Simulation summary

When CsKYb2P2 (space group P4mm) is calculated with HSE06 hybrid DFT, the theoretical smallest direct gap is 1.51 eV, the theoretical Eg^SOC is 1.03 eV and the theoretical Eg^dir (with SOC) is 1.05 eV.
We ran HSE06 hybrid DFT on Na3ThBr7 (space group Cm) and found that its theoretical smallest direct gap is 4.91 eV, its theoretical Eg^SOC is 4.83 eV and its theoretical Eg^dir (with SOC) is 4.83 eV.